Simulation summary

We ran r²SCAN on HSE06 geometries on a Ru atom occupying a Hf lattice site (RuHf) in monoclinic hafnium(IV) oxide (charge 0, spin 1, about C1 symmetry, nucleus: Hf with 7 O at 2.04 to 2.22 Å, 3.16 Å from the atom with the most spin) (remark: hardly checked against measurements for such a metal; the isotropic part lacks core polarization) and found that its isotropic ¹⁷⁷Hf hyperfine coupling a is 9.49 MHz and its axial ¹⁷⁷Hf hyperfine coupling b (A∥ = a + 2b) is 0.53 MHz.